tetragonal BaCaMnO4 (space group I4mm), lattice parameters set to BaSrMnO4 values; MS-PBEl; net magnetic moment: 0.0 μB per atom